Simulation summary

Task: estimate the DFT (LDA) result for BaPbAsCl (Pmm2) (on the lattice of BaPbPCl).
Answer: calculated band gap 0.00 eV

Task: estimate the DFT (r2SCAN) result for SnGaMn (I4/mmm) (alternating spin-up and spin-down (110) planes).
Answer: density of states within about 0.4 eV of the Fermi level 0.457 states/eV per atom, largest spin moment on one atom 3.600 μB and energy relative to the ferromagnetic start 43.95 meV per Mn atom

Q: What does DFT (LDA) give for C2N2Se (Cmce) (at a pressure of 4 GPa)?
A: The calculated band gap is 2.53 eV.

Q: What does PBEsol+D3(BJ) give for K2LiF6 (P-62m) (remark: doubtful: it includes the strain energy of another functional's geometry)?
A: The formation energy is -1.65 eV per atom.